First-principles data

Within r2SCAN, a (10-10) film of indium antimonide (InSb) (approx. thickness 12 Å, As instead of the outermost Sb) is found to have an ionization potential of 5.01 eV. Within PET-OMat-S (machine-learned potential), ZrTiNiSi3 (Amm2) is found to have a shear modulus (Hill average) of 61.31 GPa, a Young's modulus (Hill average) of 158.6 GPa, a Poisson's ratio (Hill average) of 0.293, a longitudinal speed of sound in a polycrystal of 6.375 km/s, a transverse speed of sound in a polycrystal of 3.449 km/s and an elastic Debye temperature of 463.2 K. The (11-20) surface of Ag2In (R3m) (7.6 Å film) was studied in PBE, where its surface energy equals 0.51 J/m2. Within AM05, a Ga-on-Si substitution (Ga_Si) in trigonal Al2 Ca1 Si2 (P-3m1) (x_Ga = 25%) is found to have a density of states within about 0.4 eV of the Fermi level of 0.226 states/eV per atom. Within PBEsol, monoclinic K1 O2 Sb1 (C2/c) is found to have a calculated band gap of 1.81 eV. Within PBEsol, a Cl-on-O substitution (Cl_O) in argutite (germanium dioxide) (1 out of 16) is found to have a substitution energy of 4.87 eV. The (11-20) surface of rhombohedral ordered Ga0.6Al0.4P0.6As0.4 (R3m) (film 5.8 angstroms in thickness) was studied in LDA, where its mean distance to the nearest neighbour equals 2.351 Å, its distance between the film's outermost nuclei equals 4.487 Å and its shortest distance between two atoms equals 2.300 Å. Within PBEsol, the (001) surface of fcc platinum (film 3.9 angstroms in thickness) (remark: doubtful: it includes the strain energy of another functional's geometry) is found to have a surface energy of 2.24 J/m2. Measurements on Pt (Fm-3m) find a mean surface energy of 2.28 J/m² (polycrystal).